Simulation summary

An isolated sheet of La2GeI2 (R-3m) (N = 3 layers) was studied in PBEsol+D3(BJ), where its cleaving energy equals 0.5 J/m2. A sheet of OsOF3 (Cmcm) (1 layer) was studied in rVV10, where its cleaving energy equals 0.5 J/m2.